Simulation summary

the aqueous oxidation of the Si-As bond of SiH2(OH)-AsH2 (a cluster model of arsenic-doped silicon) by HO2⁻ (with 3 extra water molecules treated explicitly, 1 mol L⁻¹ etchant, oxidation via a multistep mechanism) was studied in LC-ωPBE-D3(BJ)/SMD//B3LYP-D4 (remark: this method missed its lab check), where its Gibbs energy of activation at 25 °C taken as the largest increase from the reactants or any preceding minimum equals 59.1 kJ/mol and its decadic logarithm of the Eyring–Polanyi rate per bond in s⁻¹ at 25 °C with etchant at 1 mol dm⁻³ equals 2.4.